Computed values

We ran DFT-HSE06 on a nearest-neighbor In_{Hf}–Ti_{Hf} pair in monoclinic hafnium oxide (charge 0, spin 1/2, about C1 symmetry, nucleus: O with 3 Hf at 2.04 to 2.15 Å, 2.67 Å from the atom with the most spin) (remark: a lower, rearranged state exists) and found that its ¹⁷O A-tensor eigenvalue of smallest magnitude is -1.00 MHz, its principal component of A(¹⁷O) with the second-largest magnitude is -1.16 MHz, its ¹⁷O principal hyperfine coupling constant (largest in magnitude) is -26.7 MHz and its A_iso^core(¹⁷O) is 7.07 MHz.